First-principles data

* ThTi$_2$N$_4$ (Pna2$_1$, #33): DFT (r2SCAN) atomic volume 14 A^3/atom
* PuF4 (Ccc2): DFT (r2SCAN) crystal density 8.10 g/cm^3, E$_{compound}$ − E$_{competing}$ phases -147 meV atom⁻¹, cohesive energy 5.25 eV atom⁻¹ [observed: PuF4 (monoclinic, C2/c): density 7.1 g/cm³ (298 K)]